r2SCAN+rVV10 gives a short-circuited Mo(110)/wurtzite Ga₀.₆₇Sc₀.₃₃N(0001)/Mo(110) capacitor (8 cation planes thick, ordered alloy with zigzag chains of the rarer cation, bcc Mo strained to fit the film, single domain, at the interface that the polarization points away from) (remark: not checked against measurements; the electrode is strained by up to 5.2%; an interface reacted) an areal density of contacts from the film's N to the electrode's Mo of 24.7 per nm², a shortest length of contacts from the film's N to the electrode's Mo of 2.02 Å, a mean length of contacts from the film's N to the electrode's Mo of 2.20 Å, an areal density of contacts from the film's Ga to the electrode's Mo of 16.4 per nm², a shortest length of contacts from the film's Ga to the electrode's Mo of 2.65 Å and a mean length of contacts from the film's Ga to the electrode's Mo of 2.96 Å. r2SCAN+rVV10 predicts that a short-circuited Mo(110)/wurtzite Al₀.₆₇Sc₀.₃₃N(0001)/Mo(110) capacitor (8 cation planes thick, ordered alloy with zigzag chains of the rarer cation, bcc Mo strained to fit the film, single domain, with Y in place of all the outermost cations at its top interface, polarized toward the top interface, at the interface that the polarization points toward) (remark: not checked against measurements; an interface reacted) has an areal density of contacts from the film's N to the electrode's Mo of 7.2 per nm², a shortest length of contacts from the film's N to the electrode's Mo of 2.09 Å, a mean length of contacts from the film's N to the electrode's Mo of 2.14 Å, an areal density of contacts from the film's Y to the electrode's Mo of 42.2 per nm², a shortest length of contacts from the film's Y to the electrode's Mo of 2.97 Å and a mean length of contacts from the film's Y to the electrode's Mo of 3.56 Å. r2SCAN+rVV10 gives a wurtzite Al₀.₆₇Sc₀.₃₃N(0001) film sandwiched between Ti-terminated TiN(111) electrodes under short-circuit conditions (8 cation planes thick, ordered alloy with zigzag chains of the rarer cation, rock-salt TiN strained to fit the film, abrupt single-domain model, with Mo in place of the metal of the electrode's first plane at its top interface, polarized away from the top interface, at the interface that the polarization points away from) (remark: not checked against measurements; the electrode is strained by up to 5.6%; an electrode reconstructed) an areal density of contacts from the film's N to the electrode's Mo of 25.3 per nm², a shortest length of contacts from the film's N to the electrode's Mo of 2.27 Å, a mean length of contacts from the film's N to the electrode's Mo of 2.34 Å, an areal density of contacts from the film's Al to the electrode's Mo of 14.5 per nm², a shortest length of contacts from the film's Al to the electrode's Mo of 2.64 Å and a mean length of contacts from the film's Al to the electrode's Mo of 2.86 Å.